Computed values

Crystal	Case	Method	Remark	Result
HfO$_{2}$($\bar{1}$11) (monoclinic, hydroxylated, terminal OH 2.3/nm², bridging OH 2.3/nm²)	reaction [C4H9S]* + HfCl4 → Cl* + [C4H9S]HfCl3* at a full inhibitor layer of butanethiol (bound by BuSH + OH* → C4H9S* + H2O; 3.8 per nm²), surface cell area 1.31 nm²	rev-vdW-DF2//r2SCAN+rVV10	not checked against measurements; in the adsorbed product the ligand only bridges to the surface	E(adsorbed products) − E(separated reactants) -1.35 eV
amorphous SiO$_{2}$ with 4.1 OH/nm²	reaction O-H* + Co(iPr-amd)2 → O-Co(iPr-amd)* + HiPr-amd (Co(iPr-amd)2 = bis(N,N'-diisopropylacetamidinato)cobalt), surface cell area 1.45 nm², p = 10 Pa	transition-state theory on rev-vdW-DF2//r2SCAN+rVV10	this method missed its lab check on sticking probabilities; from a constrained structure, not a true saddle; one patch of a glass that a learned potential made; the slab has a lower form; with estimated vibrations	Arrhenius activation energy for reaction from the adsorbed state (250 °C) 0.60 eV; log10(k/s⁻¹) from the adsorbed state at 250 °C 3.5; log10 of the reaction probability at 250 °C -5.4
non-crystalline Al$_{2}$O$_{3}$ with an areal fluorine density of 7.2 atoms nm⁻²	tetrakis(dimethylamido)hafnium adsorbed on a full inhibitor layer of aniline (bound by aniline → aniline*; 0.9 per nm²), surface cell area 1.11 nm²	HSE06-D3(BJ)//r2SCAN+rVV10	not checked against measurements; one patch of a glass that a learned potential made; the slab has a lower form	E$_{ads}$ of the molecule (negative = bound) -1.50 eV
clean (100)-oriented TiN surface	reaction [C6H6N]* + Ru(acac)2(CO)2 → [C6H6N]Ru(acac)2(CO)* + CO (Ru(acac)2(CO)2 = bis(acetylacetonato)dicarbonylruthenium) at a full inhibitor layer of aniline (bound by aniline → C6H6N* + ½ H2; 4.5 per nm²), surface cell area 1.78 nm²	optB88-vdW//r2SCAN+rVV10	not checked against measurements; from a constrained structure, not a true saddle	saddle-point energy relative to the isolated reactants 5.28 eV; reaction barrier from the adsorbed state 6.09 eV
bare Ru(0001)	reaction HfCp2Me2 → C12H15Hf* + H* (by C-H scission; HfCp2Me2 = bis(cyclopentadienyl)dimethylhafnium) at a full inhibitor layer of trimethoxy(propyl)silane (bound by Si(nPr)(OMe)3 → SiC6H15O3* + ½ H2; 1.9 per nm²), 1.57 nm² cell	r2SCAN+rVV10	not checked against measurements; the inhibitors move aside, over an unknown barrier	E(adsorbed products) − E(separated reactants) -0.34 eV
clean copper (111) surface	reaction C3H7O* → C3H7* + O* at a full inhibitor layer of isopropanol (bound by iPrOH → C3H7O* + ½ H2; 3.4 per nm²), surface cell area 1.48 nm²	r2SCAN+rVV10	-	d$_{TS}$(O–C) of the bond cleaved in the reaction 2.21 angstrom; lower limit on the imaginary-mode wavenumber at the TS 340 1/cm
clean tungsten (110) surface	H2O adsorbed on a full inhibitor layer of pyrrole (bound by pyrrole → C4H4N* + ½ H2; 4.7 per nm²), surface cell area 1.48 nm²	transition-state theory on optB88-vdW//r2SCAN+rVV10	r2SCAN+rVV10 missed its lab check on layers' densities and losses	activation energy for molecular desorption from the Arrhenius equation at 250 °C 0.37 eV; base-10 logarithm of the rate constant for desorption of the intact molecule in s⁻¹ at 150 °C 10.7; base-10 logarithm of the rate constant for desorption of the intact molecule in s⁻¹ at 250 °C 11.6; base-10 logarithm of the rate constant for desorption of the intact molecule in s⁻¹ at 350 °C 12.2; base-10 logarithm of the rate constant for desorption of the intact molecule in s⁻¹ at 450 °C 12.5